Computed values

compound & symmetry & system & theory & result \\
\hline
In6N2AsPSb2 & Cm & - & DFT-PBEsol & enthalpy of formation 0.16 eV atom⁻¹ \\
Zn3Y & - & (001)-cut slab, ~10 Å thick & optB88-vdW & E_vac − E_F 3.54 eV \\